MgYPdCu (F-43m) / SevenNet-l3i5 (machine-learned potential) / atomic volume 18.9 Å³ per atom